First-principles data

crystal	case	theory	mean Cu-H nearest-neighbour distance for bonds between added atoms and the substrate [angstrom]
H adatom on fcc Cu(100), one per surface cell	102 Å² surface cell	DFT-r2SCAN	1.86